DFT results

β-gallium oxide, selenium-on-oxygen substitution (Se_O), charge +1, spin 1/2, on the O site with 3 Ga at a mean 1.91 Å, about C1 symmetry, nucleus: O with 4 Ga at 1.88 to 2.14 Å, 2.98 Å from the atom with the most spin; HSE06 (remark: this charge is never the stable one); isotropic ¹⁷O hyperfine coupling a -15.5 MHz; axial ¹⁷O hyperfine coupling b (A∥ = a + 2b) -4.92 MHz; quadrupole coupling eQVzz/h of ¹⁷O -1.99 MHz; field-gradient asymmetry η 0.44; net spin on the atom (in its Voronoi cell) 0.029 electrons; net s spin on the atom (in its PAW sphere) 0.002 electrons
anatase (titanium dioxide), chromium-on-titanium substitution (Cr_Ti), charge -1, spin 3/2, about D2d symmetry, nucleus: O with 2 Ti at 1.90 to 1.91 Å and 1 Cr at 1.98 Å, 1.98 Å from the atom with the most spin, mean of 2 alike; PBEsol on HSE06 geometries; isotropic ¹⁷O hyperfine coupling a 1.60 MHz; axial ¹⁷O hyperfine coupling b (A∥ = a + 2b) 1.31 MHz; quadrupole coupling eQVzz/h of ¹⁷O 1.54 MHz; net spin on the atom (in its Voronoi cell) 0.018 electrons
rutile tin dioxide (P4_2/mnm, no. 136), tantalum–zinc complex (Ta_Sn–Zn_Sn), charge +1, spin 1, about C1 symmetry, nucleus: O with 2 Sn at 2.15 to 2.16 Å and 1 Zn at 2.31 Å, with the most spin; HSE06; isotropic ¹⁷O hyperfine coupling a -25.1 MHz; axial ¹⁷O hyperfine coupling b (A∥ = a + 2b) -67.2 MHz; quadrupole coupling eQVzz/h of ¹⁷O -14.2 MHz; field-gradient asymmetry η 0.36; net spin on the atom (in its Voronoi cell) 0.931 electrons; net s spin on the atom (in its PAW sphere) 0.013 electrons
baddeleyite-type hafnium oxide, magnesium–tantalum complex (Mg_Hf–Ta_Hf), charge -2, spin 1/2, about C1 symmetry, nucleus: O with 1 Hf at 1.97 Å, 1 Ta at 1.99 Å and 1 Mg at 2.15 Å, 1.99 Å from the atom with the most spin; PBEsol on HSE06 geometries; isotropic ¹⁷O hyperfine coupling a 4.97 MHz; axial ¹⁷O hyperfine coupling b (A∥ = a + 2b) -2.91 MHz; quadrupole coupling eQVzz/h of ¹⁷O -1.50 MHz; net spin on the atom (in its Voronoi cell) 0.039 electrons